DFT results

With vdW-DF-cx, we obtain for WTa in R3 (remark: doubtful: it includes the strain energy of another functional's geometry) an enthalpy of mixing ΔH<sub>mix</sub> with respect to pure Pm-3n tantalum and Pm-3n tungsten of -15.06 meV per atom.